Computed values

| compound | symmetry | case | method | remark | result |
|---|---|---|---|---|---|
| clean (-111) surface of ZrO₂ in the monoclinic phase | - | band of the Hf-Cl stretch of Cl bonded to Hf (one mode per cell) at the reacting site before the step HfCl3* → HfCl2* + Cl* (earlier: HfCl4 dissociates at its bond to Cl), lateral cell size 1.3 nm² | DFT-PBEsol | not checked against measurements; rough, from few k-points | integrated IR absorption intensity per cell, summed over both in-plane polarisations 150 km/mol |
| the reaction BH3* → BH2* + H* on Rh(100) | - | - | harmonic transition-state theory on r²SCAN+rVV10//rev-vdW-DF2 | the same calculation in rev-vdW-DF2 missed its lab check on barriers | log10 of the rate constant of the forward reaction in s⁻¹ at 200 °C 13.0; log10 of the rate constant of the forward reaction in s⁻¹ at 300 °C 13.1; log10 of the rate constant of the forward reaction in s⁻¹ at 400 °C 13.1; lg(k_rev/s⁻¹) at 300 °C, site-normalised, unit coverages 7.4; base-10 logarithm of the reactive sticking coefficient at 300 °C 0.0 |
| a free-standing (101) film of 4 cation layers cut from polar orthorhombic (Pca21) Hf0.5Zr0.5O2 | - | polar axis c, Hf and Zr in alternate planes, 1×2 cell, with 1 × (O²⁻ added on the positive face and O²⁻ taken off on the negative face) per 74 Å² cell | one-shot HSE06 on r²SCAN+rVV10 orbitals and geometries | not checked against measurements; the bare film is only metastable; it may have no barrier to the lower form; only metastable | energy change ΔE on adding charges to the faces of the bare film, per pair (negative if exothermic) -0.438 eV; shift in bulk-based ionization potential from the bare-slab value (averaged over both surfaces) 0.54 eV |
| m-hafnium oxide | - | Pb_Hf, spin-1/2 center with charge -1 and roughly C1 symmetry | DFT-HSE06 | this charge is never the stable one | total hafnium spin population 0.04 electrons; total oxygen spin population 0.62 electrons; total lead spin population 0.35 electrons |
| HfSiO4 | I41/amd | Co on Hf's site, charge -1, spin 2, about C2v symmetry, nucleus: Si with 4 O at 1.63 to 1.64 Å, 3.61 Å from the atom with the most spin, mean of 2 alike | r²SCAN on HSE06 geometries | the isotropic part lacks core polarization | isotropic hyperfine interaction with the ²⁹Si nucleus -3.84 MHz; axial component b of the ²⁹Si hyperfine tensor (A∥ = a + 2b) -0.83 MHz |
| ferroelectric lithium niobate | - | Pb_Nb | DFT-r2SCAN | this charge state isn't settled | r_min(Pb–O), charge state q = +3 2.06 Å; lead displacement from the lattice site in the +3 charge state 0.13 Å |
| rutile germanium dioxide | - | Rh_Ge, charge +1, spin 1, about D2h symmetry, nucleus: Rh with 6 O at 1.91 to 1.92 Å, part of the defect and with the most spin | DFT-HSE06 | - | atomic spin population (Voronoi partitioning) 1.088 electrons; PAW-sphere s spin population of the atom 0.003 electrons; d contribution to the site's PAW-sphere spin magnetisation 1.088 electrons; f-projected spin magnetization within the atom's PAW sphere -0.002 electrons |
| beta-gallium oxide | - | Ca_Ga–Fe_Ga, charge +1, spin 3/2, on the Ga site with 6 O at a mean 2.00 Å and the Ga site with 6 O at a mean 2.00 Å, about C1 symmetry, nucleus: O with 1 Fe at 1.74 Å, 1 Ga at 1.92 Å and 1 Ca at 2.28 Å, 1.74 Å from the atom with the most spin | DFT-HSE06 | the ground state is unsure | ¹⁷O Fermi contact term -11.7 MHz; anisotropic part b of the ¹⁷O hyperfine interaction (A∥ = a_iso + 2b) 10.2 MHz; ¹⁷O quadrupole coupling constant -7.05 MHz; EFG asymmetry parameter η 0.14; atomic spin population (Voronoi partitioning) 0.200 electrons; PAW-sphere s spin population of the atom 0.005 electrons |
| alpha-quartz silica | - | S_O–V_Si, q = 0, point group C1 | DFT-r2SCAN | the defect's name may not fit its relaxed structure | average distance between the defect S atom and 2 neighboring O atoms 1.609 Å; total magnetic moment (spin contribution) 0 Bohr magnetons |
| second transition state in the aqueous cleavage of the Ge-H bond of GeH(SiH3)2-H (a cluster model of SiGe) by OH⁻ with N(CH3)4⁺ | - | 3 further explicit waters, etchant at 1 mol/L, its parts already together, direct path with no adduct; at this point: H transfer | B3LYP-D4/C-PCM | - | distance between the central Ge and the leaving H 3.400 Å; magnitude of the imaginary frequency ν‡ 1096 cm⁻¹ |
| amorphous In-Zn-O with In:Zn = 1:5 | - | Zn atom (bonded to 3 O; to 4 O without the defect; 2.24 Å from the defect) at an O vacancy (charge +2; the missing O was bonded to 4 Zn; nearest metals Zn at 2.2 Å, Zn at 2.2 Å, Zn at 2.3 Å, Zn at 2.6 Å and In at 2.9 Å) | DFT-r2SCAN | such values missed their lab check; a learned potential made the glass | ⁶⁷Zn quadrupolar coupling constant C_Q 44.9 MHz; EFG asymmetry parameter η 0.56 |
| niobium disilicide | P6₂22 | Au_Si | PBEsol on r²SCAN geometries | not checked against measurements | dissolution energy of Au with elemental bulk Au and Si as reference states 1.75 eV |
| Al replacing Ru at the Σ9 (221) symmetric tilt boundary about [1-10] in CsCl-type RuAl | - | antisite coverage of 1 atom per 0.80 nm² | DFT-PBEsol | not checked against measurements | solute binding energy at the most stable site relative to a substitutional site in bulk RuAl, negative if bound -0.78 eV |
| iridium | Fm-3m | cleavage along a (111) plane doped with Ni at Ir sites, 3.91 Ni atoms/nm² (1 per 4 primitive surface cells), charge-neutral supercell, cleaved between atomic layers 2.22 Å apart | r²SCAN+rVV10 on r²SCAN geometries | not checked against measurements; r2SCAN probably overstates the clean faces' magnetism | change in the work of rigid separation from the pure host value, per nickel atom 0.00 eV; maximum traction under rigid separation (estimated at the r2SCAN peak-traction opening) 44.0 GPa; relative change in peak traction compared with the pure crystal, estimated at the r2SCAN peak opening -2.3 % |
| initially bare Si(111), with adatoms and rest atoms (2×2), after adsorbing 3.9 HF per nm² | - | 1.53 nm² cell | r²SCAN+rVV10 | a rebuilt layer, which a real surface needn't reach; from a provisional projection | bond-averaged F-Si ICOHP for added F atoms with Si coordination number 1 -8.23 eV; ⟨ICOBI⟩(F–Si), added F, CN_Si = 1 0.67 |
| bare Ru(0001) substrate | - | ordered monolayer of the phosphonic acid C7H9O3P (R-PO(OH)2 → RPO3H* + ½ H2, R = benzyl), molecules packed at 3.17 per nm², 1 to a cell | rev-vdW-DF2 | not checked against measurements | average reaction energy per adsorbate (uncoated surface and gas as reference, negative = favourable) -2.45 eV; ΔE_rxn per unit area (vs uncoated surface + gas, negative if exothermic) -7.8 eV/nm²; work function of the bare surface 5.38 eV |
| monolayer CdCl₂ on monolayer ZrSe₂ in antiparallel AbC AcB stacking | - | stacking sequence read from the bottom up, capital letters denote anions, lattice-matched by strain | HSE06-D3(BJ) on r²SCAN+rVV10 geometries | not checked against measurements | out-of-plane potential difference (top minus bottom, in vacuum) 42.1 mV |
| amorphous In-Ga-O with In:Ga = 2:1 | - | Ga atom (neighbours O at 1.84, 1.88, 1.88 and 1.91 Å; nearest metal In at 3.17 Å), pristine structure from quench run 6 | DFT-r2SCAN | not checked against measurements; a learned potential made the glass | initial-state contribution to the Ga 1s binding energy shift from the average over Ga atoms in the defect-free film 0.03 eV |
| corundum (alumina) | - | C_Al–Y_Al, charge +2, spin 1/2, about C1 symmetry, nucleus: C with 3 O at 1.29 to 1.30 Å, part of the defect, 2.99 Å from the atom with the most spin | DD-PBE0 on HSE06 geometries | - | isotropic ¹³C hyperfine coupling constant -0.04 MHz; ¹³C anisotropic hyperfine parameter b (A∥ = a + 2b) 0.65 MHz; atomic spin population (Voronoi partitioning) 0.000 electrons |
| otherwise clean GaN(11-20) | - | reaction Cl* + H* → HCl(g) (recombinative desorption) at two bonded surface atoms (Ga-Cl and N-H), 1.14 nm² cell | rev-vdW-DF2//r²SCAN+rVV10 | not checked against measurements; other bonds change too | reaction energy to the separated products 2.17 eV; ΔE_rxn (adsorbed products, before desorption) 1.81 eV; product desorption energy 0.36 eV |
| In₂O₃ in the amorphous state | - | O atom (of a hydroxyl; neighbours In at 2.19 Å (which has 5 O), In at 2.31 Å (6 O), In at 2.47 Å (5 O); H at 0.974 Å; 0.97 Å from the defect) at interstitial H (charge +1; as a hydroxyl; nearest metals In at 2.6 Å, In at 2.7 Å, In at 3.1 Å, In at 3.3 Å and In at 3.4 Å), 1 eV line broadening, absolute energy scale set by the measured peak of ZnO | r²SCAN with half a core hole | such values missed their lab check; a learned potential made the glass; includes a lasting rearrangement of the glass | O K-edge XANES onset energy at σ = 0.25 Mb 533.23 eV; E_centroid (O K-edge XAS, 528–548 eV) 539.82 eV; position of the 1st of 4 absorption peaks at the O K edge 534.8 eV; energy of the 2nd of 4 maxima in the oxygen K-edge X-ray absorption spectrum 536.2 eV; photon energy at the 3rd of 4 O K-edge absorption maxima 539.5 eV; energy of the 4th of 4 peaks in the oxygen K-edge X-ray absorption spectrum 546.7 eV |
| amorphous InGaZnO₄ surface with 6.9 OH groups per nm² | - | band of the rock of SiH2 bonded to two O (mixed with the skeletal bend at SiH2 bonded to two O; one mode per cell) at the reacting site after the step O-SiH3* + H2O → O-SiH2(OH)* + H2 (earlier: SiH3(NiPr2) binds at O-H and loses NiPr2 as HNiPr2), lateral cell size 1.2 nm² | rev-vdW-DF2 | such values missed their lab check in r2SCAN+rVV10; one small patch, and a learned potential made the glass; the product may have lower forms | harm. freq. 709 cm⁻¹ |
| titanium carbide | Fm-3m | Crᵢ | optB86b-vdW on r²SCAN geometries | not checked against measurements | Cr defect formation energy (reference: elemental bulk Cr) 6.59 eV |
| GaAl3P4 | P-43m | Au on Al's site, an ordered alloy | G0W0@r²SCAN + r²SCAN relaxation energies | spin-orbit coupling matters here, and is left out; less sure for a partly filled d or f shell; not converged with the cell's size; not checked against measurements | E(1-/2-) - E_VBM 1.57 eV |
| oxygen vacancy in amorphous indium–aluminum oxide (In:Al atomic ratio 2:1) | - | avg. over sites | DFT-r2SCAN | a learned potential made the glass; probably too shallow; leaves out levels buried in the valence band, so may be too shallow; some of its traps are shallow in r2SCAN, and may ionise in a larger cell | filled Kohn-Sham defect level relative to the conduction band minimum, charge 0 -0.58 eV |
| gaseous CF2=C=CF2 | - | name: tetrafluoroallene | binary-encounter-Bethe (BEB) theory on G0W0 levels//ωB97X-D3(BJ) | this method missed its lab check | peak total electron-impact ionisation cross-section 9.47 Å² |
| gaseous YCl2(OSiMe3) | - | name: dichloro(trimethylsiloxo)yttrium | PBE0-D3(BJ)//ωB97X-D3(BJ) | not checked against measurements | vertical ionization potential 9.78 eV; adiabatic ionization energy 9.01 eV; electron affinity at the fixed neutral geometry 1.10 eV; EA (adiabatic) 1.23 eV; vertical detachment energy (VDE) of the anion 1.50 eV |
| amorphous Ga-Zn-O with Ga:Zn = 2:1 | - | O atom (neighbours Ga at 1.86 Å (which has 4 O), Ga at 1.87 Å (4 O), Ga at 1.90 Å (5 O)), pristine structure from quench run 6 | HSE06 ΔSCF on r²SCAN geometries | not checked against measurements; a learned potential made the glass | ΔE_B(O 1s) with respect to the pristine-film O average 0.75 eV |
| reaction MoCl5(g) + 13 SiHCl3(g) → MoSi2(s) + 11 SiCl4(g) + 13/2 H2(g) | - | - | RPBE//rev-vdW-DF2 | this method missed its lab check, putting depositions too far uphill | electronic energy change of the reaction, ΔE -3.33 eV; ΔG_rxn (200 °C, each gas at 1 bar) -4.22 eV; ΔG_rxn (300 °C, each gas at 1 bar) -4.35 eV; ΔG_rxn (400 °C, each gas at 1 bar) -4.49 eV |
| otherwise hydrogen-terminated Ge(001) 2x1 surface | - | reaction AsH2C(CH3)3(g) → AsHC(CH3)3* + H* (dissociative adsorption; AsHC(CH3)3 goes to the Ge atom and H to the Sn atom) at the two atoms of one dimer (bare Ge and bare Sn), 2.56 nm² slab cell | RPBE//r²SCAN+rVV10 | r2SCAN+rVV10 missed its lab check on barriers | E_a from the adsorbed state 0.78 eV; apparent barrier referenced to separated reactants 0.52 eV; barrier for the reverse reaction 0.92 eV |
| a-InGaZnO (In:Ga:Zn = 1:3:6) | - | Ga atom (bonded to 4 O; 2.78 Å from the defect) at an O vacancy (charge +2; the missing O was bonded to 1 Ga and 2 Zn; nearest metals Zn at 1.8 Å, Ga at 2.4 Å, Zn at 2.5 Å, Zn at 2.7 Å and Ga at 2.8 Å) | LAK on r²SCAN geometries | such values missed their lab check; a learned potential made the glass; includes a lasting rearrangement of the glass | NQCC C_Q for Ga-71 11.8 MHz |
| Zr(NEtMe)4 adsorbed on hydroxylated wurtzite ZnO(0001), with 5.6 bridging OH per nm² | - | undissociated, 0.69 molecules/nm² | r²SCAN+rVV10 | partly dissociated, with a bond stretched by over 18%; the slab has an unscreened polarization field; a bond of the surface opens | distortion energy of the surface on adsorption 1.82 eV; adsorbate contribution to the deformation energy 2.49 eV; adsorbate-surface interaction energy E_int at the adsorbed geometry -7.11 eV; nonlocal dispersion contribution to the adsorption energy -1.08 eV |